Calculated properties

Formula  Space group  Case  Functional  Remark  ΔE_sub [eV]
Bi2Al4O9  Pbam  Pb substituting for Bi, 1 in 4  MACE-MPA-0 (machine-learned potential)  -  1.04
trigonal AlNbHfC  P-3m1, no. 164  N_C (next to 6 Nb), 1 in every 8 substituted  PET-OMAD-S (machine-learned potential)  -  -1.03
InGa5N6  Cm  C substituting for N (site 1 of 6), 1 in 18  SevenNet-l3i5 (machine-learned potential)  -  2.62
monoclinic InScN2  P2/m, no. 10  S_N (site 3 of 4), 1 in every 12 substituted  SevenNet-0 (machine-learned potential)  -  1.23
Zr2Rh  I4/mcm  Au substituting for Rh, 1 in 8  GGA-PBEsol  -  0.38
calcite-type SrCO3  R-3c  Cd substituting for Sr, 1 in 8  r2SCAN+rVV10  doubtful: it includes the strain energy of another functional's geometry  4.72
monoclinic SrBaF2I2  P21/m, no. 11  S_F (next to 1 Ba, 2 F and 2 Sr), 1 in every 8 substituted  GGA-PBE  doubtful: it includes the strain energy of another functional's geometry  5.25
rhombohedral NiCo3GeSi3  R3, no. 146  Ga_Ge, 1 in every 4 substituted  vdW-DF-cx  doubtful: it includes the strain energy of another functional's geometry  -0.57